DFT results

r2SCAN meta-GGA predicts that Ta3Ir3Sr2Ba4O18 (P-3m1) has a shear modulus of 93 GPa and a Young's modulus of 240 GPa.